Computed values

## Sr3Zn4Sb4 (Immm, no. 71)
revPBE results
density of states N(E) averaged over approximately E_F ± 0.4 eV: 0.343 states/eV per atom

## ZrTi2N3 (Immm), (010) surface, 6.5 Å film
DFT-PBEsol results
specific surface energy: 1.5 J/m^2